Calculated properties

Mn-Cr-Ir compound MnCrIr6 (P-6m2) / PBEsol+SOC / magnetic moment 0.31 μB/atom
Ni4Pt4Cu (I4/mmm) / DFT-r2SCAN / magnetic moment 0.53 μB/atom
KOsF6 (potassium osmium fluoride) (R-3), (11-20) surface, 7.5 Å slab / DFT-HSE06 / magnetic moment 0.38 μB/atom
Rh-Ni compound Rh3Ni (Pmmm), (110) surface, 4.3 Å slab / DFT-HSE06 (remark: doubtful) / magnetic moment 1.25 μB/atom